DFT results

crystal & space group & theory & remark & E_form [eV atom⁻¹] \\
\hline
Ti3Fe6In2Ga & Immm & LDA & doubtful: it includes the strain energy of another functional's geometry & -0.30 \\
ScV2Al4 & I4/mmm & GGA-PBEsol & - & -0.36 \\
Bi3S3Se2 & I4/mmm & SCAN+rVV10 & doubtful: it includes the strain energy of another functional's geometry & 0.01 \\
BaAuF5 & P-1 & GGA-PBEsol & - & -2.27 \\